Computed values

HSE06 ΔSCF on r2SCAN geometries run on amorphous indium zinc oxide with an atomic In:Zn ratio of 1:1, random atom, no defects introduced (remark: not checked against measurements; a learned potential made the glass) finished: scatter (1σ) of the core-level Zn 2p binding-energy shift (over 14 sites) = 0.23 eV
HSE06 ΔSCF on r2SCAN geometries run on amorphous Ga-Zn oxide (Ga:Zn = 5:1), nearest metal to an H on metal at an O vacancy holding one H (charge -1; with two electrons trapped on metals) (remark: not checked against measurements; a learned potential made the glass) finished: scatter (1σ) of the core-level Zn 2p binding-energy shift (over 4 sites where that is Zn) = 0.20 eV
HSE06 ΔSCF on r2SCAN geometries run on amorphous gallium zinc oxide with an atomic Ga:Zn ratio of 1:1, metal with a share of the trapped electrons at an O vacancy holding one H (charge -1; with two electrons trapped on metals) (remark: not checked against measurements; a learned potential made the glass; some sites may ionize in a larger cell; some sites aren't minima in HSE06; some sites include a lasting rearrangement of the glass) finished: scatter (1σ) of the core-level Zn 2p binding-energy shift (over 23 sites where that is Zn) = 0.37 eV
LAK ΔSCF on r2SCAN geometries run on amorphous indium zinc oxide with an atomic In:Zn ratio of 1:2, nearest metal to an H on metal at an O vacancy holding one H (charge -1; with two electrons trapped on metals) (remark: not checked against measurements; a learned potential made the glass; most sites may ionize in a larger cell; some sites include a lasting rearrangement of the glass; most sites are probably less stable than at charge +1) finished: scatter (1σ) of the core-level Zn 2p binding-energy shift (over 23 sites where that is Zn) = 0.19 eV